Calculated properties

Within scalar-relativistic ωB97M-V, a two-atom system of uncharged Ge and I in free space (pair energy minus the sum of the isolated-atom energies, lowest state found) (remark: not checked against measurements) is found to have a potential energy of interaction with the atoms 0.3 Å apart of 10089.1 eV, a potential energy of interaction with the atoms 0.35 Å apart of 6825.9 eV, a potential energy of interaction with the atoms 0.4 Å apart of 4807.8 eV, a potential energy of interaction with the atoms 0.45 Å apart of 3382.7 eV, a potential energy of interaction with the atoms 0.5 Å apart of 2437.8 eV and a potential energy of interaction with the atoms 0.6 Å apart of 1370.9 eV.
Within scalar-relativistic MP2, a two-atom system of uncharged Cs and Hg in free space (pair energy minus the sum of the isolated-atom energies, lowest state found) (remark: not checked against measurements) is found to have a potential energy of interaction with the atoms 0.45 Å apart of 6477.9 eV, a potential energy of interaction with the atoms 0.5 Å apart of 4706.8 eV, a potential energy of interaction with the atoms 0.6 Å apart of 2641.9 eV, a potential energy of interaction with the atoms 0.7 Å apart of 1536.3 eV, a potential energy of interaction with the atoms 0.8 Å apart of 940.1 eV and a potential energy of interaction with the atoms 0.9 Å apart of 592.1 eV.
a two-atom system of uncharged Li and B in free space (pair energy minus the sum of the isolated-atom energies, lowest state found) was studied in scalar-relativistic PBE0 (remark: not checked against measurements), where its potential energy of interaction with the atoms 0.05 Å apart equals 3294.6 eV, its potential energy of interaction with the atoms 0.07 Å apart equals 2136.6 eV, its potential energy of interaction with the atoms 0.1 Å apart equals 1314.0 eV, its potential energy of interaction with the atoms 0.125 Å apart equals 954.3 eV, its potential energy of interaction with the atoms 0.15 Å apart equals 726.6 eV and its potential energy of interaction with the atoms 0.2 Å apart equals 457.7 eV.
Within scalar-relativistic Hartree-Fock, a two-atom system of uncharged Mg and Cr in free space (pair energy minus the sum of the isolated-atom energies, lowest state found) (remark: not checked against measurements) is found to have a potential energy of interaction with the atoms 1 Å apart of 67.29 eV, a potential energy of interaction with the atoms 1.1 Å apart of 44.36 eV, a potential energy of interaction with the atoms 1.2 Å apart of 29.64 eV, a potential energy of interaction with the atoms 1.3 Å apart of 20.38 eV, a potential energy of interaction with the atoms 1.4 Å apart of 14.44 eV and a potential energy of interaction with the atoms 1.5 Å apart of 10.50 eV.
a two-atom system of uncharged Ar and Rb in free space (pair energy minus the sum of the isolated-atom energies, lowest state found) was studied in scalar-relativistic CCSD(T) (remark: not checked against measurements), where its potential energy of interaction with the atoms 1.5 Å apart equals 27.92 eV, its potential energy of interaction with the atoms 1.6 Å apart equals 20.56 eV, its potential energy of interaction with the atoms 1.8 Å apart equals 11.00 eV, its potential energy of interaction with the atoms 2 Å apart equals 5.742 eV, its potential energy of interaction with the atoms 2.2 Å apart equals 2.933 eV and its potential energy of interaction with the atoms 2.4 Å apart equals 1.478 eV.
Within scalar-relativistic r²SCAN, a two-atom system of uncharged Na and K in free space (pair energy minus the sum of the isolated-atom energies, lowest state found) (remark: not checked against measurements) is found to have a potential energy of interaction with the atoms 0.125 Å apart of 10547.5 eV, a potential energy of interaction with the atoms 0.15 Å apart of 7728.8 eV, a potential energy of interaction with the atoms 0.2 Å apart of 4489.4 eV, a potential energy of interaction with the atoms 0.25 Å apart of 2818.3 eV, a potential energy of interaction with the atoms 0.3 Å apart of 1893.5 eV and a potential energy of interaction with the atoms 0.35 Å apart of 1349.8 eV.
Within scalar-relativistic ωB97M-V, a two-atom system of uncharged Mo and Ba in free space (pair energy minus the sum of the isolated-atom energies, lowest state found) (remark: not checked against measurements) is found to have a potential energy of interaction with the atoms 2.4 Å apart of 0.320 eV and a potential energy of interaction with the atoms 2.6 Å apart of 0.085 eV.
an isolated pair of neutral Cu and Sb atoms (lowest electronic state found, relative to the separate atoms) was studied in scalar-relativistic CCSD(T) (remark: not checked against measurements), where its potential energy of interaction with the atoms 2.2 Å apart equals -1.599 eV.
Within scalar-relativistic ωB97M-V, an isolated pair of neutral Ti and Au atoms (lowest electronic state found, relative to the separate atoms) (remark: not checked against measurements) is found to have a potential energy of interaction with the atoms 2.2 Å apart of -1.490 eV.
Within scalar-relativistic ωB97M-V, an isolated pair of neutral Sc and As atoms (lowest electronic state found, relative to the separate atoms) (remark: not checked against measurements) is found to have a potential energy of interaction with the atoms 0.6 Å apart of 678.0 eV, a potential energy of interaction with the atoms 0.7 Å apart of 410.2 eV, a potential energy of interaction with the atoms 0.8 Å apart of 262.7 eV, a potential energy of interaction with the atoms 0.9 Å apart of 171.1 eV, a potential energy of interaction with the atoms 1 Å apart of 111.2 eV and a potential energy of interaction with the atoms 1.1 Å apart of 72.23 eV.
Within scalar-relativistic CCSD(T), a two-atom system of uncharged Rb and Te in free space (pair energy minus the sum of the isolated-atom energies, lowest state found) (remark: not checked against measurements) is found to have a potential energy of interaction with the atoms 2.6 Å apart of -0.965 eV.
an isolated pair of neutral Zr and Pb atoms (lowest electronic state found, relative to the separate atoms) was studied in scalar-relativistic ωB97M-V (remark: not checked against measurements; lacks spin-orbit coupling, which matters here), where its potential energy of interaction with the atoms 1.1 Å apart equals 189.2 eV, its potential energy of interaction with the atoms 1.2 Å apart equals 126.4 eV, its potential energy of interaction with the atoms 1.3 Å apart equals 85.50 eV, its potential energy of interaction with the atoms 1.4 Å apart equals 58.21 eV, its potential energy of interaction with the atoms 1.5 Å apart equals 39.69 eV and its potential energy of interaction with the atoms 1.6 Å apart equals 26.68 eV.